Calculated properties

When GaPd2SbTi2 in Ama2 (external pressure of 5 GPa) is calculated with r²SCAN, the volume is 18.0 Å³ per atom.